Ta substituting for Al at the Σ3 (111)[1-10] symmetric tilt grain boundary in RhAl with the CsCl structure, one impurity atom per 0.61 nm² / RPBE (remark: not checked against measurements) / segregation energy from a substitutional site in bulk RhAl (negative if bound) (most stable site): -0.40 eV